Computed values

With PBEsol+U+V, we obtain for MnBr2 [I-42d] (element: Mn) an average U value from linear response theory of 4.74 eV, a mean linear-response V (metal–ligand) of -0.11 eV and a PBEsol+U+V d-orbital weight at the VBM of 8 %.